Calculated properties

1. V$_8$GaC$_4$ (space group C2/m): r²SCAN shortest V–C bond length 2.00 Å, shortest V–Ga bond length 2.74 Å
2. tetragonal copper(II) chromite (space group I4$_1$/amd): r²SCAN shortest Cu–O bond length 1.96 Å, shortest Cr–O bond length 1.98 Å